Simulation summary

Formula; Symmetry; System; Functional; Remark; Energy of formation [eV]
orthorhombic perovskite potassium metaniobate; -; neutral K vacancy defect, 30-atom cell, from the pure elements; PBE; doubtful: it includes the strain energy of another functional's geometry; 4.24
ScInAlN3; P3m1; neutral N vacancy defect (next to 3 In and 3 Sc), under -1.5% of biaxial strain in the (0001) plane, 24-atom cell, from the pure elements; PET-MAD-S 1.6+D3(BJ) (machine-learned potential); -; 2.84
Sc3Au3Ga8; C2/m; neutral Au vacancy defect (10-fold site), 28-atom cell, from the pure elements; LDA; doubtful: it includes the strain energy of another functional's geometry; 0.96
Fe4Si3Ge; R3; neutral Fe on the Si site, 32-atom cell, from the pure elements; r2SCAN+rVV10; doubtful: it includes the strain energy of another functional's geometry; 0.41
Na3ZrF8; Cmcm; neutral Na vacancy defect (site 2 of 2), 24-atom cell, from the pure elements; PBE; -; 5.72
InAlAsSb; R3m; neutral In vacancy defect, 28-atom cell, from the pure elements; PET-OMat-S+D3(BJ) (machine-learned potential); -; 3.05
InGa3Al2P6; P3m1; neutral P vacancy defect (site 4 of 6), 36-atom cell, from the pure elements; MACE-MPA-0 (machine-learned potential); -; 3.10
PbFCl-type CaFBr; -; neutral Br vacancy defect, 24-atom cell, from the pure elements; LDA; doubtful: it includes the strain energy of another functional's geometry; 4.64
zincblende indium monoantimonide; -; neutral In on the Sb site, 32-atom cell, Sb-rich; PBEsol; doubtful; 1.22
Zr2S2SeTe; -; neutral S vacancy defect (site 2 of 2) in a sheet, 36-atom cell, from the pure elements; MACE-MPA-0 (machine-learned potential); -; 2.57
Ge3Si3N8; P-6; neutral Ge interstitial, 28-atom cell, from the pure elements; PET-OMat-S (machine-learned potential); -; 4.87
YSc5N6; P-3m1; neutral Sc vacancy defect (site 2 of 3), 36-atom cell, from the pure elements; PBE; doubtful: it includes the strain energy of another functional's geometry; 9.45